Calculated properties

francium sodium lithium phosphide (Fr2Na3LiP2) (space group No. 6) was studied in PBEsol, where its mean distance from Na to its 6 nearest neighbours equals 2.892 Å and its mean distance from Li to its 6 nearest neighbours equals 2.809 Å.